Calculated properties

Within r2SCAN, K2Fe2Si2O7(O2) (space group P-1) is found to have a volume of 15.5 Å³/atom.
Fe8N (space group I4/mmm) was studied in r2SCAN, where its net moment equals 2.34 μB/atom. Experiment gives it a saturation moment per atom of 2.49 μB (α″, at unit-cell volume 205.8 A3).
Within r²SCAN+U, CuAuCrO5 (space group P21/m) is found to have a largest atomic moment of 0.85 μB, a magnetisation of 0.00 T and a lead of parallel spins over the best other order of -12 meV per magnetic atom.
AlBO3 (aluminum orthoborate) (space group Pna2_1) was studied in DD-r²SCANH, where its excess of the least direct gap over the band gap by DD-r2SCANH equals 0.00 eV.